First-principles data

Li$_2$BeAs (P4/nmm) was studied in DFT-r2SCAN, where its magnetic moment equals 0.00 μB/atom. CaY$_2$PPo$_2$ (P$\bar{3}$m1) was studied in r²SCAN+rVV10, where its magnetic moment equals 0.00 μB/atom. Within r²SCAN+rVV10, Ba2LaN2Cl (P-3m1) is found to have a magnetic moment of 0.00 μB/atom. La4Mg2Be3Si5 (Amm2) was studied in DFT-r2SCAN (remark: the magnetic order is undecided), where its magnetic moment equals 0.10 μB/atom. RbC$_8$ (Pmmm) was studied in DFT-r2SCAN, where its magnetic moment equals 0.00 μB/atom. Within DFT-r2SCAN, LuYS$_3$ (Pnma) is found to have a magnetic moment of 0.00 μB/atom. Within DFT-r2SCAN, Y2ZrO5 (P21/c) is found to have a magnetic moment of 0.00 μB/atom. Within DFT-r2SCAN, Sc2PtAu (Fm-3m) is found to have a magnetic moment of 0.00 μB/atom. TiTa$_2$SnH$_2$ (Pmmm) was studied in DFT-r2SCAN, where its magnetic moment equals 0.00 μB/atom. Within DFT-r2SCAN, rhombohedral BaBiO$_3$ is found to have a magnetic moment of 0.00 μB/atom. Within DFT-r2SCAN, RbKWO$_4$ (Cmcm) is found to have a magnetic moment of 0.00 μB/atom. Cs$_2$HgI$_4$ (P2$_1$/m) was studied in r²SCAN+rVV10, where its magnetic moment equals 0.00 μB/atom.